compound; space group; system; method; remark; result
interstitial H near the interface of Si4O5N2 on Si(001); -; 0.0 Å into the amorphous Si4O5N2 from interface 1, bonded to 1 Si at charge +1, bonded to 1 Si at charge -1; HSE06; one site in one model; "integrated spin density in charge state -1 0.00 μ_B; closest-neighbor bond length of the H atom, to Si, charge state -1 1.471 Å; IAO partial charge on H (charge state -1) -0.10 e"
BAs; F-43m, #216; As-site Ge at the 90° B-core Shockley partial, Burgers vector 1/6⟨112⟩, line along ⟨110⟩, glide plane (111), core structure: glide set, with the double-period reconstruction, one defect per 13.5 Å of line; r2SCAN; "this method missed its lab check in Si; only the best place tried, as it's hardly bound or is repelled; the clean dislocation would itself be charged; includes the potential of a charged line, which depends on the cell"; segregation energy to the dislocation for charge state -1, sign chosen so that positive means attraction -0.10 eV
α-cristobalite SiO2(101) at a hydroxyl coverage of 4.9 nm⁻² (one OH per silanol Si); -; "reaction O-Si(SiCl3)Cl2* + OH → O-Si(SiCl3)Cl(OH)* + Cl (ligand's substitution by a radical; following O-H* + Si2Cl6 → O-Si(SiCl3)Cl2* + HCl; the grafted Si is bonded to one O of the surface; SiCl3 = trichlorosilyl), slab area 1.63 nm² per cell"; transition-state theory on HSE06-D3(BJ)//r2SCAN+rVV10 with a CCSD(T) cluster correction; "not checked against measurements; a barrierless path may exist"; "common logarithm of the reaction rate in s⁻¹ per open site under 1 Torr of reactant gas at 100 °C 0.6; common logarithm of the reaction rate in s⁻¹ per open site under 1 Torr of reactant gas at 200 °C 1.1; common logarithm of the reaction rate in s⁻¹ per open site under 1 Torr of reactant gas at 300 °C 1.4; common logarithm of the reaction rate in s⁻¹ per open site under 1 Torr of reactant gas at 400 °C 1.6"
HfSiO4 (amorphous); -; reaction Si-O + H2S → Si-SH + H-O of one molecule with one Si-O bond, at one typical 1.66 Å bond of the attacked SiO4 unit, leaving O shared by 1 Si and 2 Hf, its other bonds at 100° and 101° to this one; rev-vdW-DF2 on r2SCAN+rVV10 geometries; "barely checked against measurements; a learned potential made the glass; probably about 0.2 eV too low, to judge by coupled cluster on molecules; the search is unsure in glasses with a metal; leaves out any barrier to the bond's final parting; a higher saddle may lie on the way"; "saddle-point energy (isolated molecule + pristine glass taken as zero) 2.03 eV; reaction barrier measured from the molecule's most stable state beside the bond 1.90 eV"
Al(acac)I2 adsorbed on Al/Cu-terminated θ-CuAl2(101); -; acac: acetylacetonate; detailed balance with unit sticking on optB88-vdW//rev-vdW-DF2; "the same calculation in rev-vdW-DF2 missed its lab check on binding energies; some starts fell apart, so it may be short-lived"; "log₁₀ of the desorption rate coefficient in s⁻¹ at 200 °C 6.3; log₁₀ of the desorption rate coefficient in s⁻¹ at 300 °C 8.7; log₁₀ of the desorption rate coefficient in s⁻¹ at 400 °C 10.3"
initially clean α-Al2O3(1-102) surface with 4.1 O atoms per nm² each replaced by 2 Cl; -; reaction O(surface) + 2 HCl(g) → 2 Cl(surface) + H2O(g), 1.22 nm^2 surface supercell; (RPA+rSE)@PBEsol//r2SCAN+rVV10; "not checked against measurements; a rebuilt layer, which a real surface needn't reach"; coverage-averaged reaction energy, 0 → this coverage -1.00 eV
monoclinic ZrO2; P21/c; Cl on O's site next to Hf on Zr's site, charge 0, spin 1/2, on the O site with 3 Zr at a mean 2.09 Å, about C1 symmetry, nucleus: Zr with 7 O at 2.06 to 2.29 Å, 5.58 Å from the atom with the most spin; r2SCAN on HSE06 geometries; not checked against measurements; C_Q(⁹¹Zr) -25.7 MHz
H transfer from adsorbed CpH to the Al/Ru-terminated RuAl(110) surface to form adsorbed Cp; -; -; r2SCAN+rVV10//rev-vdW-DF2; "the same calculation in rev-vdW-DF2 missed its lab check; the slab's lower magnetic state isn't used"; "energy barrier for the surface reaction from the adsorbed initial state 0.33 eV; E_TS relative to the gas-phase reactant -1.94 eV"
non-crystalline In–Ga–Zn oxide with [In]:[Ga]:[Zn] = 2:1:3; -; "O atom (bonded to 2 In, 1 Ga and 1 Zn; 2.78 Å from the defect) at an O vacancy holding two H (charge +2; as one H on metal and a hydroxyl; the missing O was bonded to 2 In and 2 Zn; nearest metals In at 2.1 Å, In at 2.2 Å, Zn at 2.6 Å, Zn at 3.1 Å and Zn at 3.2 Å)"; LAK on r2SCAN geometries; "such values missed their lab check; a learned potential made the glass"; electric quadrupole coupling constant C_Q of the O-17 nucleus -2.35 MHz
hydroxylated (-111) surface of monoclinic HfO2 with 2.3 terminal and 2.3 bridging OH groups per nm²; -; "F atom (bonded to C; one of 5 alike) of intact adsorbed hexafluoroacetylacetone (enol), surface concentration Γ = 0.76 nm⁻²"; PBEsol ΔSCF on r2SCAN+rVV10 geometries; "not checked against measurements; at best metastable, as a reacted form is lower; a bond of the surface opens"; ΔE_B(F 1s) vs. F bonded to C in gas-phase Hhfac, mean of 5 alike atoms -0.99 eV
otherwise hydrogen-saturated 2×1 germanium (001) surface; -; band of the rock of GeH3 bonded to Ge (4 modes per cell) at the reacting site after the step Ge2H6(g) → GeH3* + GeH3* (at the two atoms of one dimer (bare Ge and bare Ge)), supercell cross-section 2.6 nm²; rev-vdW-DF2; "not checked against measurements; the product may have lower forms"; out-of-plane IR intensity per cell 0.5 km/mol
substitutional N on an O site near the amorphous Al2O3/amorphous InGaZnO4 interface; -; 6.6 Å deep in the a-InGaZnO4 layer measured from interface 2, bonded to 2 Ga, 1 In and 1 Zn; HISS; "one site in one model; includes a wider rearrangement of the stack; not converged with the cell's size; an unsure charge correction; its depth differs with its charge; the same calculation in HSE06 missed its lab check"; "effective Hubbard correlation energy U of the defect at charge +3 -0.31 eV; effective Hubbard correlation energy U of the defect at charge +2 -0.72 eV; effective Hubbard correlation energy U of the defect at charge +1 0.24 eV"
TiN(111), with a full layer of O in the places of the next N, and H on one O in three; -; reaction O-H* + AlMe3 → O-AlMe2* + CH4 (first ligand exchange), 0.93 nm² cell; transition-state theory on r2SCAN+rVV10; this method missed its lab check on barriers; "lg(k/s⁻¹), adsorbed state → TS, at 100 °C 11.6; lg(k/s⁻¹), adsorbed state → TS, at 200 °C 12.0"
reaction TiCpCl3* → Ti(cyclo[CCHCHCHCH])Cl3* + H* on Al-terminated Al3Ti(110) precovered with 8.6 Cl per nm²; -; cell cross-section 1.4 nm^2; rev-vdW-DF2; "this method missed its lab check on clean surfaces' barriers; the surface itself rearranges; the layer rearranges into a higher form than its reference, and a lower one may exist; may include a further rebuilding of the surface; the layer is metastable"; E_TS relative to the gas-phase reactant 1.52 eV
reaction AlH(CH3)2* → AlH(CH3)* + CH3* on Al/Ni-terminated NiAl(110) precovered with 3.0 Me-amd per nm²; -; 1.64 nm² cell, Me-amd: N,N'-dimethylacetamidinate; r2SCAN+rVV10//rev-vdW-DF2; this method puts whole depositions too far uphill; ΔE of reaction with adsorbates at infinite separation -0.48 eV
hexagonal La2O3; -; platinum substitutional on lanthanum (Pt_La), growth conditions chosen to minimise the dopant's formation energy, chemical potentials of -0.49 eV (Pt) and -7.53 eV (La) referenced to the elements; r2SCAN with HSE06 band edges; "the defect may not keep this charge in a larger cell; not checked against measurements"; defect formation energy of the +7 charge state for E_F at the valence band edge -3.26 eV